gas-phase ion-pair formation e⁻ + MgCp(OSiMe3) → MgCp⁺ + OSiMe3⁻ + e⁻ by PBE0-D3(BJ)//ωB97X-D3(BJ) (remark: not checked against measurements) -> thermochemical threshold at 0 K 8.63 eV